Computed values

Ag4AuCuTe8V2 [#119]; r2SCAN meta-GGA; directional harmonic mean hole mass ⟨1/m_h*⟩⁻¹: 0.430 mₑ
CuGeS3Y [#11]; DFT-LDA; directional harmonic mean hole mass ⟨1/m_h*⟩⁻¹: 1.163 mₑ
cesium indium chloride (Cs2InCl5) [#123], uniaxial [100] strain of -1%; DFT (PBEsol) (remark: doubtful); directional harmonic mean hole mass ⟨1/m_h*⟩⁻¹: 1.541 mₑ
Se2Te4W3 [#156], uniaxial [1-100] strain of +0.8%; SCAN; directional harmonic mean hole mass ⟨1/m_h*⟩⁻¹: 0.592 mₑ
C5H12Se4 [#82]; HSE06 hybrid DFT (remark: doubtful); directional harmonic mean hole mass ⟨1/m_h*⟩⁻¹: 4.032 mₑ
anticotunnite dilithium oxide; DFT (PBEsol) (remark: doubtful); directional harmonic mean hole mass ⟨1/m_h*⟩⁻¹: 1.504 mₑ
ordered Hf0.5Ti0.5O2 [#113], (001)-plane biaxial strain: -0.5%; r2SCAN meta-GGA; directional harmonic mean hole mass ⟨1/m_h*⟩⁻¹: 2.107 mₑ
AsIrTe [#29]; optB88-vdW; directional harmonic mean hole mass ⟨1/m_h*⟩⁻¹: 0.356 mₑ
ordered Mg0.5Zn0.5S0.75Se0.25 [#160]; DFT-LDA; directional harmonic mean hole mass ⟨1/m_h*⟩⁻¹: 0.559 mₑ
lithium lutetium sulfide (LiLuS2) [#166], (0001)-plane biaxial strain: -3%; DFT (PBEsol); directional harmonic mean hole mass ⟨1/m_h*⟩⁻¹: 0.493 mₑ; strain energy: 16.32 meV per atom; mean biaxial stress (tension positive): -4.868 GPa
Bi2Cu2O2SSe [#99]; TASK; directional harmonic mean hole mass ⟨1/m_h*⟩⁻¹: 0.753 mₑ
strontium lead bismuth oxide (SrPbBi4O8) [#8], in the BaSrBi4O8 lattice; TASK; directional harmonic mean hole mass ⟨1/m_h*⟩⁻¹: 3.101 mₑ
COSe [#160], (10-10)-plane biaxial strain: +1.5%; TASK (remark: doubtful); directional harmonic mean hole mass ⟨1/m_h*⟩⁻¹: 3.427 mₑ
ordered Cs0.5K1.5S [#115], in the CsRb3S2 lattice; optB88-vdW; directional harmonic mean hole mass ⟨1/m_h*⟩⁻¹: 2.442 mₑ
double perovskite strontium aluminum niobate; HISS (remark: doubtful); directional harmonic mean hole mass ⟨1/m_h*⟩⁻¹: 1.087 mₑ
titanium nickel platinum antimonide (Ti3Ni3PtSb4) [#8]; DFT (PBEsol); directional harmonic mean hole mass ⟨1/m_h*⟩⁻¹: 0.749 mₑ
S2Se4Sn3 [#156]; PBEsol+D3(BJ); directional harmonic mean hole mass ⟨1/m_h*⟩⁻¹: 0.587 mₑ
lanthanum molybdenum nitride (LaMoN3) [#11], under biaxial strain of +2% in the (001) plane, other dimensions fixed; r2SCAN meta-GGA (remark: doubtful); directional harmonic mean hole mass ⟨1/m_h*⟩⁻¹: 1.529 mₑ
actinium sesquioxide (Ac2O3) [#164], (0001)-plane biaxial strain: -3%; OFR2; directional harmonic mean hole mass ⟨1/m_h*⟩⁻¹: 1.125 mₑ; strain energy: 23.75 meV per atom; mean biaxial stress (tension positive): -7.187 GPa
indium iridium fluoride (InIrF6) [#148]; DFT-LDA (remark: doubtful); directional harmonic mean hole mass ⟨1/m_h*⟩⁻¹: 7.518 mₑ
MgSnCl6 [R-3]; PBEsol+D3; directional harmonic mean hole mass ⟨1/m_h*⟩⁻¹: 0.890 mₑ; modulus of rigidity (Hill average): 22.19 GPa; aggregate Young's modulus Y (VRH): 55.68 GPa; C11: 63.32 GPa; C12: 20.53 GPa
KBa2BiO5 [Immm], -1.5% biaxial strain in the (010) plane, other dimensions held; DFT-LDA (remark: doubtful); directional harmonic mean hole mass ⟨1/m_h*⟩⁻¹: 1.682 mₑ
C12H10Cl2HgN2O4 [#2], 0.5 GPa; r2SCAN+D3(BJ)-ATM (remark: doubtful); directional harmonic mean hole mass ⟨1/m_h*⟩⁻¹: 2.052 mₑ
Li3Pd2PtSc3Si3 [#44]; r2SCAN meta-GGA (remark: doubtful); directional harmonic mean hole mass ⟨1/m_h*⟩⁻¹: 0.333 mₑ